DFT results

[r2SCAN+rVV10] orthorhombic YHfNi2Al4 (Amm2, no. 38), (0 1 0) surface, 8.1-Å-thick slab: work function φ = 4.24 eV
[v2-sregTM] Ti3V2C5 (C2/m), (010) surface, 8.4 Å film: work function φ = 4.20 eV
[hybrid DFT (HSE06)] monoclinic Ca2ScCu9 (C2/m, no. 12), (1 0 0) surface, 4.1-Å-thick slab: work function φ = 3.17 eV
[DFT (r2SCAN)] hexagonal LaPdIn (P-62m, no. 189), (10-10) surface, 19.7-Å-thick slab: work function φ = 2.75 eV